RhAl (rhodium aluminide) (space group Pm-3m, no. 221), niobium substituting for rhodium (NbRh), chemical-potential range limited by precipitation of the pure elements or by vacancies forming spontaneously, without other compounds as competing phases | optB86b-vdW on r2SCAN geometries (remark: not checked against measurements) | heat of solution of bulk niobium at the Rh-rich limit 2.70 eV | heat of solution of bulk niobium at the Al-rich limit 0.97 eV
WN (tungsten mononitride) (space group Pm-3m, no. 221), carbon interstitial defect (C_i), energetically favored site, carbon surrounded by 6 W, supplied by CH4 decomposition giving off H2 | DFT (r2SCAN) (remark: not checked against measurements) | E_sol (no ZPE) 1.52 eV | ZPE-corrected solution energy 0.97 eV
an extra Ni atom in amorphous SiOₓ with x = 1.75, charge +1, Fermi level at mid-gap, mean over cells' lowest sites | r2SCAN+rVV10 on r2SCAN geometries (remark: not checked against measurements; the glass is a bond-switching model) | insertion energy relative to bulk Ni 2.97 eV | formation energy with μ_Ni set to the energy of an isolated Ni atom -1.88 eV
Mo_i in amorphous ZrO2, q = +4, midgap Fermi level, mean over the most stable site in each supercell | PBEsol on r2SCAN geometries (remark: not checked against measurements; a learned potential made the glass) | insertion energy relative to bulk Mo -0.24 eV | formation energy with μ_Mo set to the energy of an isolated Mo atom -7.36 eV
Pd2Si (dipalladium silicide) (space group P-62m, no. 189), calcium substituting for silicon (CaSi), most favorable crystallographically distinct site, rich conditions limited only by the pure elements or spontaneous vacancies, no other intermetallics or compounds included | PBEsol on r2SCAN geometries (remark: not checked against measurements) | heat of solution of bulk calcium at the Pd-rich limit -0.95 eV | heat of solution of bulk calcium at the Si-rich limit 1.35 eV
an extra Hf atom in amorphous TaB2, relaxed from the largest voids, mean over sites | DFT (r2SCAN) (remark: not checked against measurements; a learned potential made the glass; the glass settled further at some sites) | insertion energy relative to bulk Hf -0.45 eV
TiSi2 (titanium disilicide) (space group Fddd, no. 70), iridium substituting for silicon (IrSi) | RPBE on r2SCAN geometries (remark: not checked against measurements) | solution energy of Ir relative to bulk Ir and bulk Si 0.84 eV
Ta2C (ditantalum carbide) (space group P-3m1, no. 164), niobium interstitial defect (Nb_i) | optB86b-vdW on r2SCAN geometries (remark: not checked against measurements; a lower, disordered structure isn't counted) | heat of solution of Nb from bulk niobium 7.87 eV